Crystal	System	Theory	Remark	Result
anatase TiO2	V_O–V_Ti complex, charge -2, atom: Ti with 5 O at 1.78 to 1.95 Å, 2.2 Å from the defect	r²SCAN	HSE06 may give another structure	ground-state q_Bader(Ti) 2.26 e; shift in the QTAIM atomic charge of Ti from its value in the defect-free crystal -0.07 e
clean TiN(100) surface	surface Ti atom (bonded to H and 5 N; 0.1 Å above the adsorbate-free surface's top heavy atom) beside reacted EtCOOH (split into C3H5O2 (on Ti) and H (on Ti)), θ = 0.86 nm⁻²	r2SCAN on r2SCAN+rVV10 geometries	other products may be lower	Bader atomic charge q(Ti) in the electronic ground state 1.89 e; Ti Bader charge (core-hole state, incl. hole charge) 1.50 e